First-principles data

trigonal CsPbInCl$_{6}$ [P312], -0.8% [11$\bar{2}$0] uniaxial strain
functional: HSE06 hybrid DFT
remark: without LO-TO splitting
highest phonon wavenumber at q = 0 (without LO–TO splitting): 262 cm^-1